Simulation summary

Within GGA-PBEsol, SrCa3Al6O13 in R3m, no. 160 is found to have an electron effective mass of 0.46 m_e.